DFT results

Formula; Symmetry; System; measured; Functional; Result
tetragonal CdSnSSe; P4/mmm; -; -; LDA; "density of states within about 0.2 eV of the Fermi level 0.196 states/eV per atom; mean Fermi velocity 7.364 10⁵ m/s"
orthorhombic CdHg3S3Te; Pmm2; -; -; GGA-PBE; density of states within about 0.2 eV of the Fermi level 0.422 states/eV per atom
Pd; -; -; shear modulus = 43 GPa (polycrystal, 298 K, coarse-grained, ultrasonic), Young's modulus = 112 GPa (in tension), C11 = 234.1 GPa (fcc, 0 K), C12 = 176 GPa (fcc, 298 K); GGA-PBEsol; "density of states within about 0.2 eV of the Fermi level 2.120 states/eV per atom; mean Fermi velocity 2.954 10⁵ m/s; shear modulus (Hill average) 53.28 GPa; Young's modulus (Hill average) 147.0 GPa; elastic constant C11 245.2 GPa; elastic constant C12 182.9 GPa"
tetragonal TaVSe5; I4mm; under 4 GPa; -; GGA-PBE; density of states within about 0.2 eV of the Fermi level 0.618 states/eV per atom